Computed values

ωB97M-V//ωB97X-D3(BJ) gives gaseous CoCl (name: cobalt monochloride) a Co 4s share of the extra electron's orbital in the relaxed anion of 71 %, a Cl 3p share of the extra electron's orbital in the relaxed anion of 10 %, a share of the extra electron's orbital in the relaxed anion that lies outside the free atoms' occupied shells of 15 % and a root-mean-square radius of the extra electron's orbital in the relaxed anion of 2.1 Å.